Mg4HgS2Te3 in Cm by DFT-r2SCAN -> mean electron effective mass 0.24 electron masses
rhombohedral CsVCl$_6$ in R$\bar{3}$m by SevenNet-0 (machine-learned potential) (remark: without LO-TO splitting) -> highest zone-center phonon frequency 324 cm⁻¹
monoclinic Sn$_2$GeCuSe$_4$ in Pm by r²SCAN+rVV10 -> density of states within about 0.2 eV of the Fermi level 0.430 states/eV per atom
tetragonal CoPt$_2$ in I4/mmm, (001) biaxial strain, ε = +2% by DFT-PBEsol -> volume 13.9 Å³ per atom
AgH4WNO4 in I-4 by TASK -> median energy of the optical transitions 10.19 eV
TiTaCr4 in F-43m by DFT-HSE06 -> density of states within about 0.2 eV of the Fermi level 0.368 states/eV per atom
monoclinic Si$_2$H$_2$Cl$_4$ in P2$_1$/c, at 1 GPa by rVV10 (remark: without LO-TO splitting) -> highest zone-center phonon frequency 2234 cm⁻¹
monoclinic In$_2$Ga$_2$P$_3$As in Pm, (001) biaxial strain, ε = +1.5% by r²SCAN+rVV10 -> calculated band gap 0.59 eV